DFT results

compound, space group, system, functional, (+/0) donor level above the valence band [eV], (+/0) donor level below the conduction band [eV]
hexagonal rubidium antimonide, P6₃/mmc, oxygen substitutional on antimony (O_Sb), DFT-HSE06, 0.63, 0.02